Computed values

1. Ba3Lu2O6 (space group I4/mmm), (101) surface, 4.2 Å film: hybrid DFT (HSE06) calculated energy band gap 3.57 eV
2. (110) Sn₅Te₆ surface (space group No. 12), thickness t = 12.4 Å: r2SCAN+D3(BJ)-ATM calculated energy band gap 0.00 eV
3. ZrTiN2 (space group I41/amd), (001) surface, 4.4 Å film: DFT-LDA calculated energy band gap 0.00 eV
4. NiSbAs (space group Pmn21), (110) surface, 8.9 Å film: HSE03+SOC calculated energy band gap 0.00 eV